Calculated properties

MACE-MPA-0 (machine-learned potential) predicts that Ag₂Cu₂Ir₂Ni [P1] (Cm chemical order, 46% hetero-pairs) has a relative energy taking the Cm atomic ordering with 82% unlike-species pairs as zero of -89.03 meV per atom.
r²SCAN predicts that OSY [C2/m] (Cm chemical order, 54% hetero-pairs) (remark: doubtful: it includes the strain energy of another functional's geometry) has a relative energy taking the Cm atomic ordering with 82% unlike-species pairs as zero of 270.8 meV per atom.